{"compound": "hydroxylated (001) face of monoclinic-phase HfO₂ bearing 7.6 bridging OH groups per square nanometer", "system": "Hf atom (in C8H25HfN4; bonded to 4 N, and to 2 O of the surface) of reacted Hf(NMe2)4 (turned into C8H25HfN4 (with H from the slab, on Hf and O)), surface concentration Γ = 0.95 nm⁻²", "method": "PBEsol ΔSCF on r2SCAN+rVV10 geometries", "remark": "not checked against measurements; other products may be lower; less sure for a transition metal in a compound", "Hf 4f7/2 BE shift vs. Hf coordinated by 4 N in a free TDMAH molecule [eV]": 0.80}